Calculated properties

Crystal & Space group & Method & Result \\
\hline
Sc-Ir-Al compound Sc$_4$IrAl$_3$ & Pmmm, no. 47 & r2SCAN meta-GGA & bulk modulus 98 GPa \\
Cr$_2$GaYSr$_2$O$_7$ & Ima2, no. 46 & r2SCAN+U & electron effective mass 0.57 m_e \\
lanthanum zinc germanide (La$_3$ZnGe$_3$) & Imm2, no. 44 & r2SCAN meta-GGA & volume 25.4 Å³/atom \\
Sc6PdSb2 & P-62m & r2SCAN meta-GGA & wavelength (dip in reflectance) 490 nm; reflectance (dip in reflectance) 36 % \\
CeTl2CsF6 & P21/c & r2SCAN+U & magnetisation 0.051 T \\
Cr-Fe-Rh compound CrFe$_3$Rh$_6$ & P2$_1$/m, no. 11 & r2SCAN meta-GGA & mean Bader basin volume (Cr) 9.9 Å³; mean Bader basin volume (Fe) 10.4 Å³; mean Bader basin volume (Rh) 15.6 Å³ \\
Pr7C3Br10 & P-1 & r2SCAN+rVV10 & states at the Fermi level per eV per atom of its element (Pr 5d) 0.34; states at the Fermi level per eV per atom of its element (C 2p) 0.006; states at the Fermi level per eV per atom of its element (Br 4p) 0.024 \\
barium palladium copper germanide (BaPdCuGe$_2$) & I$\bar{4}$m2, no. 119 & r2SCAN meta-GGA & plasma frequency 4.81 eV; rms Fermi velocity 5.80 ×10⁵ m/s; resistivity times mean free path 13.2 ×10⁻¹⁶ Ω m²; lowest plasma frequency 4.47 eV; highest plasma frequency 4.97 eV; resistivity times mean free path along best axis 11.4 ×10⁻¹⁶ Ω m² \\
Sr2Mg3Ga & R-3m & r2SCAN meta-GGA & quadrupole coupling size (Mg) 1.71 MHz; highest NQR line (Mg) 0.472 MHz; field gradient Vzz (Ga) 3.30 ×10²¹ V/m²; field gradient's asymmetry (Ga) 0.00; quadrupole coupling size (Ga) 13.7 MHz; highest NQR line (Ga) 6.83 MHz \\
Cu$_3$Mg$_3$As$_4$O$_{16}$ & P2$_1$/c, no. 14 & r2SCAN+U & magnetisation 0.037 T \\
gallium chromium molybdenum oxide (Ga$_2$CrMoO$_6$) & C2/c, no. 15 & r2SCAN+U & gap slope with pressure 18.3 meV/GPa; calculated gap slope with log volume -3.30 eV; calculated least direct gap slope with log volume -3.42 eV; log moment slope with log volume 0.19; hydrostatic bulk modulus 180 GPa \\
calcium indium gallium selenide (Ca$_2$InGaSe$_5$) & Cmc2$_1$, no. 36 & r2SCAN+rVV10 & mean Bader basin volume (Ca) 14.4 Å³; mean Bader basin volume (In) 16.9 Å³; mean Bader basin volume (Ga) 13.6 Å³; mean Bader basin volume (Se) 32.0 Å³ \\
NaSr2IrO6 & P21/c & HSE06 hybrid DFT & sizes of the largest moments within atomic spheres (Ir) 0.80 μB; sizes of the largest moments within atomic spheres (O) 0.20 μB \\
cesium calcium titanium fluoride (CsCaTiF$_6$) & C2/m, no. 12 & HSE06 hybrid DFT & sizes of the largest moments within atomic spheres (Ti) 0.72 μB \\
tellurium disulfide & P$\bar{3}$m1, no. 164 & r2SCAN+rVV10 & electrons per atom (filled shells, Te 5s) 2.0; band centre from the valence band top (filled shells, Te 5s) -11.30 eV; electrons per atom (filled shells, Te 5p) 3.0; electrons per atom (filled shells, S 3p) 4.5; band centre from the valence band top (filled shells, S 3p) -2.76 eV \\
Ba6PdAu2 & Pnnm & r2SCAN meta-GGA & states at the Fermi level 0.63 per eV per atom \\
C$_{16}$H$_{20}$N$_8$O$_8$Zn & P$\bar{1}$, no. 2 & r2SCAN+rVV10 & mean Bader basin volume (Zn) 9.4 Å³; mean Bader basin volume (C) 8.9 Å³; mean Bader basin volume (O) 18.2 Å³; mean Bader basin volume (N) 14.1 Å³; mean Bader basin volume (H) 3.8 Å³ \\
B2 ScIr & Pm-3m & r2SCAN meta-GGA & reflectance (450 nm) 30 %; reflectance (550 nm) 56 %; reflectance (633 nm) 66 %; reflectance (650 nm) 68 % \\
SeAt & P$\bar{1}$, no. 2 & r2SCAN+rVV10 & electron effective mass 0.33 m_e \\
Mg-Ag-In compound Mg$_5$AgIn$_4$ & P4/mmm, no. 123 & r2SCAN meta-GGA & plasma frequency 7.92 eV; rms Fermi velocity 12.0 ×10⁵ m/s; resistivity times mean free path 10.1 ×10⁻¹⁶ Ω m²; lowest plasma frequency 7.04 eV; highest plasma frequency 8.32 eV; resistivity times mean free path along best axis 9.47 ×10⁻¹⁶ Ω m² \\
C$_9$H$_{16}$DyNaO$_9$ & P$\bar{1}$, no. 2 & r2SCAN+rVV10 & mean Bader charge (Na) 0.90 e; mean Bader charge (Dy) 2.30 e; mean Bader charge (H) 0.09 e; mean Bader charge (C) 0.78 e; mean Bader charge (O) -1.29 e \\
Gd3Cu2CmO8 & P4mm & r2SCAN meta-GGA & formation energy with spin-orbit coupling -2.835 eV/atom; states at Fermi level with spin-orbit coupling 0.26 per eV per atom \\
C$_{26}$H$_{30}$N$_{12}$O$_8$ & P$\bar{1}$, no. 2 & r2SCAN+rVV10 & energy above hull 191 meV/atom; cohesive energy 4.89 eV/atom; density 1.57 g/cm³ \\
cesium strontium magnesium hydride (Cs$_3$SrMg$_2$H$_9$) & P$\bar{3}$m1, no. 164 & r2SCAN shifted to the HSE06 gap & onset of direct absorption at 1 per μm 4.13 eV; calculated onset above band gap 0.22 eV; onset of direct absorption at 10 per μm 4.78 eV; direct absorption at 589 nm 0.00 per μm; efficiency of an ideal solar cell 0.5 μm thick by direct absorption 0.0 % \\